{"compound": "orthorhombic HfZrN₂", "space_group": "Pmmn", "method": "GGA-PBEsol", "E_form [eV/atom]": -1.93}
{"compound": "Pb2ZrTiO6", "space_group": "Pmm2", "method": "GGA-PBEsol", "remark": "doubtful: it includes the strain energy of another functional's geometry", "E_form [eV/atom]": -2.61}
{"compound": "gold (Au)", "system": "slab model of the (311) surface, ~12 Å thick, outermost Au replaced by Co", "method": "GGA-PBEsol", "net magnetic moment μ [μB/atom]": 0.41}
{"compound": "orthorhombic Hg₅STe₄", "space_group": "Imm2", "method": "PET-OMAD-S (machine-learned potential)", "E_form [eV/atom]": -0.13}
{"compound": "orthorhombic titanium monosilicide (TiSi)", "space_group": "Cmmm", "system": "(100) facet, 10.9 Å thin film", "method": "GGA-PBE", "N(E) within ~0.2 eV of E_F [states/eV per atom]": 0.637}
{"compound": "scheelite-type BaMoO4", "space_group": "I41/a", "expt.": "density = 4.975 g/cm³ (298 K), a = 5.56, c = 12.76 Å (scheelite)", "method": "GGA-PBE", "mass per unit volume [g/cm^3]": 4.712, "⟨d_NN⟩ [Å]": 1.954, "a [Å]": 5.677, "lattice constant c [Å]": 13.00, "mean bond length at the Mo site for 4-fold coordination [Å]": 1.785}
{"compound": "monoclinic Ge₃SSeTe", "space_group": "Cm", "system": "(010) facet, 6.0 Å thin film", "method": "PW91", "E_surf [J m-2]": 0.28}
{"compound": "CsRbW4O12", "space_group": "F-43m", "method": "GGA-PBEsol", "E_form [eV/atom]": -2.22}
{"compound": "tetragonal Ba₂Te₃", "space_group": "I4₁md", "system": "(110) facet, 4.7 Å thin film", "method": "rSCAN", "remark": "doubtful: it includes the strain energy of another functional's geometry", "E_surf [J m-2]": 0.28}
{"compound": "cubic Ta₄Fe₄BiSb₃", "space_group": "P4̄3m", "method": "rSCAN", "E_form [eV/atom]": -0.09}
{"compound": "AcOCl", "space_group": "P4/nmm", "method": "r²SCAN", "calculated energy gap [eV]": 4.84}
{"compound": "copper (Cu)", "system": "slab model of the (0001) surface, ~13 Å thick, outermost Cu replaced by Rh", "method": "GGA-PBE", "⟨d_NN⟩ [Å]": 2.571, "geometric thickness (center to center of the outermost atoms) [Å]": 10.67, "nearest-neighbour separation between a substitutional atom and the host film [Å]": 2.645}
{"compound": "tetragonal Co₂ZnSn", "space_group": "P4/mmm", "system": "(110) facet, 6.4 Å thin film", "method": "GGA-PBE", "remark": "doubtful: it includes the strain energy of another functional's geometry", "E_surf [J m-2]": 0.96}
{"compound": "cristobalite-type boron phosphate", "system": "Ge substitutional on P, 1 of 5 replaced", "method": "GGA-PBE", "remark": "doubtful", "energy of substitution [eV]": 4.86}
{"compound": "tetragonal BTaO₄", "space_group": "I4₁/amd", "expt.": "a = 6.213, c = 5.486 Å (zircon type)", "method": "GGA-PBEsol", "a [Å]": 6.221, "lattice constant c [Å]": 5.491}
{"compound": "Re2RuPtSi2", "space_group": "Pmn21", "system": "neutral Pt vacancy, 24-atom cell, from the pure elements", "method": "vdW-DF2", "remark": "doubtful: it includes the strain energy of another functional's geometry", "formation enthalpy [eV]": -0.66}
{"compound": "tetragonal TiTaAl₆", "space_group": "P4/mmm", "system": "neutral Ta vacancy, supercell size: 32 atoms", "method": "LDA", "N(E) within ~0.4 eV of E_F [states/eV per atom]": 0.326}
{"compound": "fcc cobalt", "system": "neutral N in an interstitial position, supercell size: 27 atoms", "method": "GGA-PBEsol", "N(E) within ~0.4 eV of E_F [states/eV per atom]": 1.120, "near-E_F spin polarization [%]": -51.71, "highest spin magnetic moment among all atomic sites [μ_B]": 1.710}
{"compound": "Sn3PbSe2S2", "space_group": "P4/mmm", "method": "GGA-PBEsol", "cell volume per atom [Å3/atom]": 25.5}
{"compound": "tetragonal InGa₂Bi₃", "space_group": "I4̄m2", "system": "(100) facet, 9.3 Å thin film", "method": "GGA-PBE", "valence band maximum below the vacuum level [eV]": 4.07}
{"compound": "hexagonal Ti₂SiGe", "space_group": "P6̄m2", "method": "PET-OMat-S (machine-learned potential)", "G_Hill [GPa]": 36.92, "Young's modulus (Voigt–Reuss–Hill average) [GPa]": 98.53, "elastic modulus C11 [GPa]": 107.3, "elastic modulus C12 [GPa]": 77.55, "elastic modulus C13 [GPa]": 106.2, "elastic modulus C33 [GPa]": 182.7}
{"compound": "hexagonal InAlO₃", "space_group": "P6₃/mmc", "system": "neutral Al-on-In antisite defect, 30-atom supercell, elemental reference states", "method": "GGA-PBEsol", "formation enthalpy [eV]": -3.20}
{"compound": "monoclinic Ge₉Sn", "space_group": "Cm", "method": "PET-OMat-S (machine-learned potential)", "cell volume per atom [Å3/atom]": 25.2}
{"compound": "monoclinic Ge₂BiSbTe₅", "space_group": "Cm", "method": "GGA-PBEsol", "cell volume per atom [Å3/atom]": 30.5}